Ti₂Ag₃ (space group Cmcm, #63); r²SCAN; density ρ 8.184 g/cm^3; average nearest-neighbour interatomic distance 2.827 Å; length of lattice vector a 14.26 Å; unit-cell parameter b 5.066 Å; lattice parameter c 4.710 Å; average Ag-site bond length (12 nearest neighbors) 2.887 Å
TaHf₂Se₆ (space group C2/m, #12); r2SCAN+D3(BJ); density ρ 7.620 g/cm^3; average nearest-neighbour interatomic distance 2.623 Å; length of lattice vector a 16.52 Å; unit-cell parameter b 3.651 Å; lattice parameter c 7.627 Å; conventional-cell β 106.6 deg
In₄BSb₂As₃ (space group R3m, #160); r²SCAN; density ρ 5.512 g/cm^3; average nearest-neighbour interatomic distance 2.557 Å; length of lattice vector a 4.296 Å; lattice parameter c 53.07 Å; mean distance between the Sb site and its first-shell neighbors 2.667 Å
Al₈P₅Bi₃ (space group Amm2, #38); HSE; density ρ 4.277 g/cm^3; average nearest-neighbour interatomic distance 2.466 Å; length of lattice vector a 4.089 Å; unit-cell parameter b 8.196 Å; lattice parameter c 23.12 Å; average Bi-site bond length (4 nearest neighbors) 2.666 Å
Cs₂UI₆ (space group P3̄m1, #164); GGA-PBEsol; density ρ 5.233 g/cm^3; average nearest-neighbour interatomic distance 3.212 Å; length of lattice vector a 8.240 Å; lattice parameter c 6.828 Å; mean distance between the I site and its first-shell neighbors 2.972 Å
CSe₂ (space group Pa3̄, #205); r2SCAN+rVV10; density ρ 3.205 g/cm^3; average nearest-neighbour interatomic distance 1.692 Å; length of lattice vector a 7.062 Å; smallest separation between any carbon atom and another atom 1.692 Å
ScMnPd₄ (space group F4̄3m, #216); r²SCAN; density ρ 8.681 g/cm^3; average nearest-neighbour interatomic distance 2.755 Å; length of lattice vector a 7.381 Å; average Pd-site bond length (6 nearest neighbors) 2.610 Å
Mo₂ZrTiSi₄ (space group Pm, #6); r²SCAN; density ρ 6.114 g/cm^3; average nearest-neighbour interatomic distance 2.508 Å; length of lattice vector a 4.950 Å; unit-cell parameter b 3.878 Å; lattice parameter c 6.272 Å; conventional-cell β 91.06 deg
RuNb₃ (space group P2₁/m, #11); r²SCAN; density ρ 9.367 g/cm^3; average nearest-neighbour interatomic distance 2.721 Å; length of lattice vector a 6.452 Å; unit-cell parameter b 3.234 Å; lattice parameter c 6.453 Å; conventional-cell β 90.09 deg
In₂Ga₂Sb₃As (space group Pm, #6); r²SCAN; density ρ 5.530 g/cm^3; average nearest-neighbour interatomic distance 2.611 Å; length of lattice vector a 7.637 Å; unit-cell parameter b 4.412 Å; lattice parameter c 7.644 Å; conventional-cell β 109.4 deg
NiGeO₃ (space group R32, #155), R32 order with 88% unlike pairs; HSE (remark: not the ground state); density ρ 6.321 g/cm^3; average nearest-neighbour interatomic distance 1.916 Å; length of lattice vector a 4.964 Å; lattice parameter c 26.49 Å
Au₂AgCu₂In (space group P3m1, #156); GGA-PBEsol; density ρ 12.84 g/cm^3; average nearest-neighbour interatomic distance 2.665 Å; length of lattice vector a 4.461 Å; lattice parameter c 5.582 Å; mean distance between the Au site and its first-shell neighbors 2.874 Å